r2SCAN meta-GGA run on La2CuAu3Zn4 (space group P-4m2) finished: real part ε_1 of the complex permittivity for 633 nm light = -9.5, imaginary part of the dielectric constant at a wavelength of 633 nm = 11
r2SCAN meta-GGA run on La2Zn3Ge (space group Fmmm) finished: plasma energy = 2.32 eV, RMS Fermi velocity = 2.91 ×10⁵ m/s, ρ·λ = 29.2 ×10⁻¹⁶ Ω m², min. plasma freq. = 1.91 eV, ω_p,max = 2.55 eV, ρ × λ (best axis) = 24.4 ×10⁻¹⁶ Ω m²